Computed values

initially clean Al(111) surface with H at a coverage of 10.9 × 10¹⁴ cm⁻², recoil ejection of AlH from the surface, kick along the outward surface normal applied to AlH as a unit, 3 Al-Al and 3 Al-H surface bonds, Al 1.58 Å beneath the topmost atom, 0.83 nm² supercell, T = 0 K by r²SCAN -> average Al-Al bond length to the surface before the kick 2.98 Å, average Al-H bond length to the surface before the kick 1.66 Å, d_Al–H (intragroup, before kick) 1.58 Å, net Bader charge on the group before the kick 1.49 e, pre-kick Bader charge of the kicked Al 2.18 e, average QTAIM charge of the Al atoms directly bonded to it before the impulse 0.49 e